DFT-r2SCAN predicts that Sc2Rh3Zn2 (C2/m) has a states at the Fermi level of 0.41 per eV per atom. DFT-r2SCAN gives Al9Co3Y2 (Cmcm) a states at the Fermi level of 0.41 per eV per atom. DFT-r2SCAN gives MgHf5 (P-62m) a states at the Fermi level of 0.66 per eV per atom. DFT-r2SCAN predicts that GaCr3Nb2 (R-3m) has a states at the Fermi level of 0.58 per eV per atom. DFT-r2SCAN predicts that Ca5Ge3F (I4/mcm) has a states at the Fermi level of 0.41 per eV per atom. DFT-r2SCAN predicts that Rh9HfSc2 (P4/mmm) has a states at the Fermi level of 0.92 per eV per atom. DFT-r2SCAN predicts that Ba2CaIr3O12 (C2/m) has a states at the Fermi level of 0.21 per eV per atom. DFT-r2SCAN predicts that Sc6Rh2Ga (Immm) has a states at the Fermi level of 0.93 per eV per atom. DFT-r2SCAN gives TiCuSiAs (P4/nmm) a states at the Fermi level of 0.24 per eV per atom. DFT-r2SCAN predicts that Mo5V6Sb (Immm) has a states at the Fermi level of 0.60 per eV per atom. DFT-r2SCAN gives Ga9Ir3Ca2 (C2/c) a states at the Fermi level of 0.33 per eV per atom. DFT-r2SCAN gives Hf3Pd4Zn4 (Immm) a states at the Fermi level of 0.59 per eV per atom. DFT-r2SCAN predicts that Rh2Mg2Ca (P4/mbm) has a states at the Fermi level of 0.27 per eV per atom. DFT-r2SCAN predicts that AgGaAl2 (R-3m) has a states at the Fermi level of 0.30 per eV per atom. DFT-r2SCAN gives PdCoMg4La2 (Amm2) a states at the Fermi level of 0.51 per eV per atom. DFT-r2SCAN predicts that Ru6MnTa5 (Immm) has a states at the Fermi level of 0.73 per eV per atom. DFT-r2SCAN predicts that Sn5AlAu4 (C2/m) has a states at the Fermi level of 0.36 per eV per atom. DFT-r2SCAN gives BiSc6As2Se3 (C2/m) a states at the Fermi level of 0.42 per eV per atom. DFT-r2SCAN gives Au5Rb2Cs5 (C2/m) a states at the Fermi level of 0.63 per eV per atom. DFT-r2SCAN gives CuLaGe (P63/mmc) a states at the Fermi level of 0.19 per eV per atom. DFT-r2SCAN gives ScY3Si2 (Immm) a states at the Fermi level of 0.59 per eV per atom. DFT-r2SCAN gives Co4ZrGe6 (I-42m) a states at the Fermi level of 0.44 per eV per atom. DFT-r2SCAN gives ordered Mg1.5Zn1.5Ga4 (Immm) a states at the Fermi level of 0.31 per eV per atom. DFT-r2SCAN gives AlCr2C (R-3m) a states at the Fermi level of 0.33 per eV per atom.